DFT results

hexagonal MoTaTe4 (space group No. 187) (+1% equibiaxial strain in (0001)) was studied in rev-vdW-DF2, where its strain along the (0001) plane normal equals -0.717 %. Within PBEsol, rhombohedral Co2PtNi2 (space group No. 160) (+2.4% equibiaxial strain in (0001)) is found to have a strain along the (0001) plane normal of -1.561 %. Within PBE, hexagonal GdH3O3 (+1% equibiaxial strain in (0001)) is found to have a strain along the (0001) plane normal of -0.663 %. AlCu (space group P-6m2) (+2.4% biaxial strain in the (0001) plane) was studied in LDA, where its strain along the (0001) plane normal equals -1.652 %. trigonal Pb2Si3C4Ge (space group No. 156) (+0.75% equibiaxial strain in (0001)) was studied in rev-vdW-DF2, where its strain along the (0001) plane normal equals -0.060 %. 4H-ZnS (+3% equibiaxial strain in (0001)) was studied in r2SCAN, where its strain along the (0001) plane normal equals -1.770 %. Within r2SCAN, hexagonal Ru5Pt3 (space group No. 187) (+1.6% equibiaxial strain in (0001)) is found to have a strain along the (0001) plane normal of -1.294 %. Ni6MoSi6 (space group P6/mmm) (-1.2% biaxial strain in the (0001) plane) was studied in PBE, where its strain along the (0001) plane normal equals 0.645 %. Within r2SCAN+D3(BJ), trigonal ZrSnTe4 (space group No. 164) (+1% equibiaxial strain in (0001)) is found to have a strain along the (0001) plane normal of -0.998 %. SnPbSi6 (space group R3m) (-0.5% biaxial strain in the (0001) plane) was studied in PBE, where its strain along the (0001) plane normal equals 0.244 %. Within PBEsol, Co7NiSi8 (space group R3) (+0.75% biaxial strain in the (0001) plane) is found to have a strain along the (0001) plane normal of -0.548 %. Within PBE, Ti3C2Si (space group P63/mmc) (+1.6% biaxial strain in the (0001) plane) is found to have a strain along the (0001) plane normal of -0.906 %. trigonal ordered WS0.75Se1.25 (space group No. 156) (+2% equibiaxial strain in (0001)) was studied in PBE+D3(BJ), where its strain along the (0001) plane normal equals -0.708 %. Within PBE, AgInBr2 (space group P-3m1) (+3% biaxial strain in the (0001) plane) is found to have a strain along the (0001) plane normal of -3.287 %. Within PBE, rhombohedral KYS2 (space group No. 166) (-3% equibiaxial strain in (0001)) is found to have a strain along the (0001) plane normal of 1.853 %. Within PBEsol, rhombohedral La2ScAlO6 (space group No. 148) (-2% equibiaxial strain in (0001)) is found to have a strain along the (0001) plane normal of 1.524 %. Within PBE, hexagonal V2SiN2S2 (space group No. 187) (-0.8% equibiaxial strain in (0001)) is found to have a strain along the (0001) plane normal of 0.300 %. trigonal GeBi2Sb2Te7 (space group No. 156) (-1.5% equibiaxial strain in (0001)) was studied in rev-vdW-DF2, where its strain along the (0001) plane normal equals 1.656 %. Within PBE, rhombohedral ordered Hf0.4Ti0.6C (space group No. 166) (+1% equibiaxial strain in (0001)) is found to have a strain along the (0001) plane normal of -0.566 %. Within PBEsol, rhombohedral WCu (space group No. 166) (-2.25% equibiaxial strain in (0001)) is found to have a strain along the (0001) plane normal of 1.170 %. Within PBE+D3(BJ), trigonal Bi2SbTe3 (space group No. 156) (+2% equibiaxial strain in (0001)) is found to have a strain along the (0001) plane normal of -2.187 %. TaNbCo6 (space group P-6m2) (-1.2% biaxial strain in the (0001) plane) was studied in PBEsol, where its strain along the (0001) plane normal equals 0.750 %. Within PBEsol, rhombohedral In2AlGaO6 (space group No. 146) (+2% equibiaxial strain in (0001)) is found to have a strain along the (0001) plane normal of -1.566 %. rhombohedral KNbO3 (+2% equibiaxial strain in (0001)) was studied in PBE, where its strain along the (0001) plane normal equals -0.742 %.